Calculated properties

At the DFT (PBEsol) level, an atomically thin sheet of NbMoS2Se2 shows a WF of 5.7 eV. At the DFT (PBE) level, a sheet of TaWS4 (+3% biaxial strain in its plane) shows a WF of 5.9 eV. At the DFT (PBEsol) level, an atomically thin sheet of Si shows a WF of 4.6 eV. According to AM05, an atomically thin sheet of NbSe2 has a WF of 5.6 eV. At the DFT (PBEsol) level, an atomically thin sheet of AlVS4 (remark: doubtful) shows a WF of 6.0 eV. At the DFT (r2SCAN) level, an atomically thin sheet of SnTiS2Se2 (remark: doubtful) shows a WF of 6.2 eV. According to MS2, an atomically thin sheet of PbSnGeSe4 (remark: doubtful) has a WF of 5.7 eV. According to DFT (PBE), an atomically thin sheet of ZrMoSe4 (+2% uniaxial strain in its plane, at right angles to a shortest lattice vector, other dimensions held) (remark: doubtful: the result may have an error that comes from the set-up or the analysis) has a WF of 5.6 eV. According to DFT (r2SCAN), a sheet of NbOS (remark: doubtful) has a WF of 6.1 eV. According to DFT-LDA, an atomically thin sheet of HfSnSSe3 (on the lattice of HfTiSSe3) (remark: doubtful) has a WF of 5.8 eV. At the vdW-DF-cx level, an atomically thin sheet of Re3Se5Te (remark: doubtful) shows a WF of 4.0 eV. At the HSE06+D3(BJ) level, an atomically thin sheet of SnGeBi4Se8 (+2% biaxial strain in its plane) (remark: doubtful: the step to a band edge, which was taken from another method's bands, may not hold here) shows a WF of 5.9 eV. At the MS2 level, a sheet of FeBi2Se4 (+1.5% biaxial strain in its plane) shows a WF of 5.1 eV. At the DFT (PBE) level, an atomically thin sheet of SbVS4 (on the lattice of SbVSe4) shows a WF of 6.0 eV. At the DFT (PBEsol) level, an atomically thin sheet of FeSe (remark: doubtful) shows a WF of 4.4 eV. At the DFT-LDA level, an atomically thin sheet of TaSe2 shows a WF of 4.9 eV. At the DFT (PBE) level, an atomically thin sheet of GeSSe (+2.4% uniaxial strain in its plane, at right angles to a shortest lattice vector) (remark: doubtful) shows a WF of 5.6 eV. According to DFT (PBEsol), an atomically thin sheet of WTiSe3Te (+0.75% biaxial strain in its plane) (remark: doubtful) has a WF of 5.5 eV. According to DFT (PBE), an atomically thin sheet of HfTe2 has a WF of 4.7 eV. According to rSCAN, an atomically thin sheet of Sn2Si2S4TeSe3 (remark: doubtful) has a WF of 5.4 eV. At the PBEsol+D3(BJ) level, an atomically thin sheet of As (remark: doubtful: it relaxed to a cell whose proportions differ from the given one's by over 8%) shows a WF of 3.9 eV. According to DFT (PBEsol), a sheet of NbZrSnSe6 has a WF of 5.5 eV. At the DFT (PBEsol) level, an atomically thin sheet of AgGaSeTe (on the lattice of InGaSeTe) shows a WF of 5.2 eV. At the vdW-DF-C09 level, an atomically thin sheet of NbPtS4 (+1.2% biaxial strain in its plane) shows a WF of 5.3 eV.